Calculated properties

At the r²SCAN level, Ga$_{2}$Sb in P6$_{3}$/mmc (+2.4% uniaxial strain along [0001]) shows a near-Fermi-level density of states (DOS, window half-width ≈ 0.2 eV) of 0.369 states/eV per atom and a uniaxial normal stress (compression negative) of 1.528 GPa. At the GGA-PBEsol level, ZrCoZn in Cmcm (+1.6% uniaxial strain along [001], other dimensions held) shows a near-Fermi-level density of states (DOS, window half-width ≈ 0.2 eV) of 0.595 states/eV per atom, a strain energy per atom of 2.782 meV/atom and a uniaxial normal stress (compression negative) of 3.584 GPa. At the GGA-PBEsol level, TiTa$_{3}$ in P4/nmm shows a near-Fermi-level density of states (DOS, window half-width ≈ 0.2 eV) of 1.624 states/eV per atom. According to r²SCAN, ZrCd$_{2}$ in Fddd has a near-Fermi-level density of states (DOS, window half-width ≈ 0.2 eV) of 0.749 states/eV per atom, a direction-averaged Drude plasma frequency of 3.411 eV and a directionally averaged resistivity–mean free path product of 16.94 10⁻¹⁶ Ω m².